- InGaZnO<sub>4</sub> with an amorphous structure, Zn atom (bonded to 4 O; 3.52 Å from the defect) at an O vacancy holding one H (charge -1; as H on metal; the missing O was bonded to 2 Ga and 2 Zn; nearest metals Zn at 2.0 Å, Ga at 2.0 Å, Zn at 2.0 Å, Ga at 2.4 Å and Zn at 3.3 Å): LAK on r2SCAN geometries (remark: such values missed their lab check; a learned potential made the glass; metals trap two of the electrons, and in HSE06 such forms are almost never as stable as charge +1) ⁶⁷Zn quadrupole coupling constant (C_Q) -11.9 MHz